formula	space group	system	theory	remark	result
wurtzite AlN with 8.33% Mg and 8.33% Ti on the cation sublattice	-	(0001) film, 0% biaxial strain, one Al₄₀Mg₄Ti₄N₄₈ SQS	r²SCAN+rVV10	not checked against measurements	static dielectric constant in the c-plane, strain-clamped 8.55; static relative permittivity εr along c at constant strain 10.92
reaction Sn(CH₃)(OH)₂-OSn(OH)₂CH₃ + HF (aqueous Sn–O cleavage, tin-oxo resist cluster model)	-	3 extra explicit H2O, [etchant] = 1 M, incoming ligand coordinates to the metal first	LC-ωPBE-D3(BJ)/SMD//B3LYP-D4	this method missed its lab check; the change with temperature is unreliable; the metal has fewer neighbors than in many solids, so may react far more easily than its film; the metal may hold too few waters; ωB97M-V's barriers on metals are below measured ones; forms with a further bridge, which can be much lower, were left out	per-bond log10 TST rate (rate in s⁻¹) for 1 M etchant at T = 80 °C 6.3
amorphous In-Ga-Zn oxide (In:Ga:Zn = 1:2:1)	-	Zn atom (bonded to 4 O; 3.90 Å from the defect) at an O vacancy holding one H (charge +1; as H on metal; the missing O was bonded to 1 In, 2 Ga and 1 Zn; nearest metals Ga at 1.8 Å, Ga at 2.1 Å, In at 2.2 Å, Zn at 2.4 Å and Zn at 3.6 Å)	r2SCAN	not checked against measurements; a learned potential made the glass; without the cell's charged background, about 0.2 eV higher per unit of positive charge; with the core hole its sign may differ	initial-state ΔBE(Zn 1s) vs. the Zn mean in the defect-free film -0.04 eV; initial-state Zn 1s core-level shift (CLS) from the same atom's binding energy in the pristine structure 0.16 eV
Pnma Rh2Si(010) roughened by a half-monolayer strip of its own atoms between two straight steps	-	steps about 14.7 Å apart, 161 Å² surface cell	r2SCAN	not checked against measurements	fraction of reflected electrons with conserved in-plane wavevector 0.49; share of reflected electrons that change band 0.52
one H2 molecule on free-standing monolayer 1H-WSe2 with two Se vacancies, one in each face and as close as they can be	-	dissociated and chemisorbed	HSE06-D3(BJ) on r²SCAN+rVV10 geometries	one such state, which may not be the lowest	theoretical occupied–unoccupied gap at the Brillouin-zone centre (79-atom periodic sheet) 1.23 eV
α-quartz silica	P3₂21, trigonal	complex of substitutional B on the Si site and substitutional F on the O site, charge -1, spin 1/2, about C1 symmetry, nucleus: Si with 3 O at 1.65 Å, with the most spin	HSE06	this charge is never the stable one; the isotropic part lacks core polarization	smallest-magnitude principal value of the ²⁹Si hyperfine tensor -1493 MHz; intermediate-magnitude principal value of the ²⁹Si hyperfine tensor -1496 MHz; ²⁹Si A-tensor eigenvalue of greatest magnitude -1661 MHz
dissociative electron attachment to gas-phase TaHCl₃ yielding H⁻ and TaCl₃	-	-	B2GP-PLYP-D3(BJ)//ωB97X-D3(BJ)	not checked against measurements; a ground state's spin is unsure	thermochemical threshold Eth(0 K) 2.27 eV
free-standing ZrO₂ slab (parent phase: polar orthorhombic Pca21, orientation: (100), cation layers: 6)	-	c as the polar axis, biaxial strain of -3%, no adsorbates	r²SCAN+rVV10	not checked against measurements	cation-plane spacing d(1–2), numbered from the outermost plane, mean of top and bottom 2.743 Å; cation-plane spacing d(2–3), numbered from the outermost plane, mean of top and bottom 2.714 Å; cation-plane spacing d(3–4), numbered from the outermost plane, mean of top and bottom 2.705 Å
Al₂O₃ on In₀.₅Ga₀.₅As(001) (cation-term.)	-	Al atom (bonded to 4 O at 1.79 to 1.84 Å; 2.2 Å from the defect's centre; 4.6 Å into the amorphous Al2O3 from the interface) at an O vacancy (charge +2; 4.5 Å into the amorphous Al2O3 from the interface) in a stack	HSE06	one small model of the interface; the alloy is an ordered stand-in	ground-state intrinsic atomic orbital (IAO) charge on the aluminum atom 1.37 e
gas-phase DEA channel As(OH)₂ + e⁻ → As(OH) + OH⁻	-	-	r²SCAN-D4//ωB97X-D3(BJ)	not checked against measurements	thermochemical threshold Eth(0 K) 1.87 eV
NiAl (nickel monoaluminide)	Pm3̄m, cubic	substitutional Ir on the Al site	r2SCAN	-	point-defect relaxation volume from a 216-site supercell calculation 2.0 Å³; nearest defect atom–Ni distance 2.58 Å; Bader charge on the Ir point-defect atom -1.58 e
gaseous AlMe2(GeH3)	-	name: (germyl)dimethylaluminium	B2GP-PLYP-D3(BJ)//ωB97X-D3(BJ)	not checked against measurements	vertical IE 9.12 eV; IE_ad 8.25 eV; adiabatic electron affinity (AEA) 0.46 eV; VDE of the anion 1.23 eV
O vacancy in the interfacial region of orthorhombic Hf₀.₅Zr₀.₅O₂(100) on amorphous SiO₂	-	distance from interface 2 into o-Hf₀.₅Zr₀.₅O₂: 5.7 Å, site bonded to 2 hafnium and 1 zirconium atoms	TASK	one site in one model; a metastable level in HSE06; a nearby site is lower; a lower state of another sort isn't counted; the same calculation in HSE06 missed its lab check	ε(+1/0) above the valence band of orthorhombic-phase Hf₀.₅Zr₀.₅O₂ 3.63 eV
boron-doped wurtzite AlN (8.33% of cation sites)	-	(0001) film, +1% biaxial strain, one Al₄₄B₄N₄₈ SQS	r²SCAN+rVV10	-	mass density ρ 3.260 g cm⁻³; effective polar phonon frequency perpendicular to the c axis 653 1/cm; effective polar optical phonon frequency parallel to the c axis 609 1/cm
bare tetragonal SrTiO3(001), TiO2-ended	-	surface Ti atom (bonded to 5 O; 0.1 Å below the surface's top heavy atom; one of 8 alike)	r²SCAN on r²SCAN+rVV10 geometries	the real surface's full reconstruction is left out	ground-state Bader charge of Ti 2.25 e; atoms-in-molecules (AIM) charge on Ti with the core vacancy present and its charge counted 2.05 e
an O vacancy with added NH near the interface of amorphous HfO2 on amorphous In2O3	-	5.4 Å into the amorphous HfO2 from interface 1	HISS	one site in one model; a nearby site is lower; a lower state of another sort isn't counted; a lower structure may be missing; the passivant doesn't stay bonded at the defect; includes a wider rearrangement of the stack; not checked against measurements	E_pass (N₂ and H₂ molecular references, < 0 if exothermic) at EF = E_midgap of amorphous In₂O₃ -0.43 eV; passivation energy by reaction with NH₃ and release of H₂, negative if exothermic, Fermi level at midgap of amorphous In₂O₃ 0.80 eV